Crystal & Symmetry & Case & Method & Remark & ¹⁷⁷Hf Fermi contact hyperfine interaction [MHz] & Axial part (A∥ − A$_{iso}$)/2 of the ¹⁷⁷Hf hyperfine tensor [MHz] \\
\hline
HfO2 & Pca21 & N on O's site next to interstitial H, charge -1, spin 1/2, on the O site with 3 Hf at a mean 2.10 Å, about C1 symmetry, nucleus: Hf with 7 O at 2.06 to 2.26 Å, with the most spin & PBEsol on HSE06 geometries & hardly checked against measurements for such a metal; this charge is never the stable one; the electron may be partly the host's own; the orbital term is left out, and may be large; the isotropic part lacks core polarization & 4.09 & 8.60 \\
ordered Hf$_{0.5}$Zr$_{0.5}$O$_{2}$ & Pc & La atom occupying a Zr lattice site adjacent to an Al atom occupying a Hf lattice site (La$_{Zr}$–Al$_{Hf}$), polar orthorhombic phase, Hf and Zr in alternate (001) planes, charge -1, spin 1/2, about C1 symmetry, nucleus: Hf with 7 O at 2.02 to 2.35 Å, 3.65 Å from the atom with the most spin & DFT-HSE06 & this charge is never the stable one; the isotropic part lacks core polarization & -5.56 & 1.15 \\